We ran PBEsol on MoN (P63/mmc) and found that its density of states N(E) averaged over approximately EF ± 0.4 eV is 0.412 states/eV per atom.

When a Ru1 Ti3(010) slab (Cmcm) (4.4 Å film) is calculated with r²SCAN, the mean nearest-neighbor separation is 2.522 Å, the slab thickness between the outermost nuclei is 2.088 Å and the shortest interatomic distance d_min is 2.489 Å.

When the (100) surface of TaCoNi (I4mm) (7.8 Å film) is calculated with r²SCAN (remark: doubtful: it includes the strain energy of another functional's geometry), the surface formation energy is 2.97 J/m^2.

We ran rMS-RPBEl on the neutral Ba vacancy in Ba1 Ru1 Y3 (P63/mmc) (30-atom cell, from the pure elements) (remark: doubtful: it includes the strain energy of another functional's geometry) and found that its defect formation energy is 1.36 eV.

We ran rVV10 on a F atom occupying a Cl lattice site in Cl1 I2 Zr1 (Amm2) (12.5% F) and found that its density of states N(E) averaged over approximately EF ± 0.4 eV is 0.587 states/eV per atom.

When Ag2 Au1 Pt1 (R-3m) is calculated with TM, the density of states N(E) averaged over approximately EF ± 0.2 eV is 0.347 states/eV per atom and the ⟨vF⟩ is 9.467 10⁵ m/s.

When As1 Pt10 Sb1 Sc2 (I4/mmm) is calculated with HSE06 (remark: doubtful: the average over energy may be far from the value at the Fermi level itself, and can even change the other way), the density of states N(E) averaged over approximately EF ± 0.4 eV is 0.147 states/eV per atom.

When Ag2 Au6 Cu2 Mn1 (C2/m) is calculated with HSE06 (remark: doubtful: it includes the strain energy of another functional's geometry), the energy of mixing ΔE_mix (reference states: MnAu8Cu2 and MnAg8Cu2, both in space group C2/m) is -16.04 meV/atom.

We ran AM05 on a L21 MnPd2In(110) slab (8.9 Å film) and found that its E_vac − EF is 4.28 eV.

We ran r²SCAN on Mn2 Nb1 Zr1 (P4/mmm) (remark: doubtful: it includes the strain energy of another functional's geometry) and found that its formation energy per atom is 0.07 eV atom⁻¹.

We ran GAM on an O atom occupying a C lattice site (5-fold site) in Al2 C5 Hf2 Ti2 (R-3m) (1 in 15) and found that its density of states N(E) averaged over approximately EF ± 0.4 eV is 0.329 states/eV per atom.

When a neutral Si vacancy in CaPdAlSi2 (I-4m2) (45-atom cell, from the pure elements) is calculated with r²SCAN, the defect formation energy is 1.26 eV.

We ran LDA on Sc2Sn5Ge (Amm2) and found that its density of states N(E) averaged over approximately EF ± 0.4 eV is 0.462 states/eV per atom.

We ran r²SCAN on a neutral Al-on-Co antisite in Al1 Co2 Ge1 (Fm-3m) (32-atom cell) and found that its mean outward NN displacement Δr around the defect is 0.095 Å and its largest displacement magnitude among host-lattice atoms is 0.099 Å.

When Bi1 O3 Y1 (Pna21) is calculated with r²SCAN, the strong-absorption onset (α = 10 μm⁻¹) is 3.864 eV, the 589 nm reflectivity is 16.46 %, the index of refraction at 589 nm is 2.365, the k (589 nm) is 0.000, the index of refraction at 193 nm is 2.308 and the k (193 nm) is 1.472.

We ran r²SCAN on a Nb1 Pt2(100) slab (Immm) (4.2 Å film) and found that its surface formation energy is 2.44 J/m^2.